First-principles data

| Crystal | Symmetry | Method | Calculated bandgap [eV] |
|---|---|---|---|
| lithium gold sulfide (LiAuS) | Cmme | vdW-DF-cx | 1.50 |